DFT results

amorphous SiO2 with 4.1 OH per nm², reacted NMe3 (turned into C3H10N (with H from the slab, with no bond to the surface)), coverage 0.69 per nm²
functional: r2SCAN on r2SCAN+rVV10 geometries
remark: one small patch, and a learned potential made the glass; the surface is metastable, as it has a lower form; other products may be lower
shift of the vacuum level by the adsorbate (relative to the adsorbate-free surface): -0.23 eV